First-principles data

4H-GeC (P63mc), started as P63mc by HSE06@PBE => computed E_gap 3.0 eV
trigonal ordered WS0.75Se1.25 (P3m1, trigonal), P3m1 ordering, 10% unlike pairs by HSEsol => computed E_gap 1.2 eV
orthorhombic Bi1 Hf2 K1 O6 (Amm2, orthorhombic), under 8 GPa by HSE06@PBE => computed E_gap 5.3 eV
defect chalcopyrite cadmium thiogallate by DFT (PBEsol) => computed E_gap 2.2 eV; vs lab value: band gap 3.44 eV (defect chalcopyrite, 298 K)